Computed values

When a hafnium–niobium defect pair (HfZr–NbZr) in m-zirconium dioxide (charge -1, spin 1, about C1 symmetry, nucleus: O with 3 Zr at 2.14 to 2.22 Å and 1 Nb at 2.27 Å, 2.27 Å from the atom with the most spin) is calculated with PBEsol on HSE06 geometries, the Fermi contact hyperfine coupling a<sub>iso</sub> of ¹⁷O is 1.94 MHz, the ¹⁷O anisotropic HFCC A<sub>aniso</sub> (A∥ = A<sub>iso</sub> + 2A_aniso) is 1.01 MHz, the ¹⁷O quadrupole coupling constant is -1.33 MHz and the net spin within the atom's Voronoi cell is 0.046 electrons.

When a gallium–vacancy defect pair (GaAl–VO) in theta-aluminum oxide (charge +1, spin 1/2, on the Al site with 4 O at a mean 1.77 Å and the O site with 3 Al at a mean 1.83 Å, about Cs symmetry, nucleus: O with 3 Al at 1.75 to 1.89 Å, 3.12 Å from the atom with the most spin, mean of 2 alike) is calculated with r2SCAN on HSE06 geometries (remark: this charge is never the stable one; in a test radical the isotropic part was over 25% off the all-electron value), the Fermi contact hyperfine coupling a<sub>iso</sub> of ¹⁷O is -10.6 MHz and the ¹⁷O anisotropic HFCC A<sub>aniso</sub> (A∥ = A<sub>iso</sub> + 2A_aniso) is -3.10 MHz.

We ran DFT-HSE06 on a lanthanum–zirconium defect pair (LaHf–ZrHf) in ferroelectric orthorhombic hafnia (charge 0, spin 1/2, about C1 symmetry, nucleus: O with 1 O at 2.08 Å, 2 Hf at 2.09 to 2.10 Å and 1 La at 2.32 Å, with the most spin) (remark: a lower, rearranged state exists; the electron may be partly the host's own) and found that its Fermi contact hyperfine coupling a<sub>iso</sub> of ¹⁷O is -58.1 MHz, its ¹⁷O anisotropic HFCC A<sub>aniso</sub> (A∥ = A<sub>iso</sub> + 2A_aniso) is -87.2 MHz, its ¹⁷O quadrupole coupling constant is -9.03 MHz, its η<sub>Q</sub> is 0.40, its net spin within the atom's Voronoi cell is 0.528 electrons and its l = 0 projected spin population in the atom's PAW sphere is 0.011 electrons.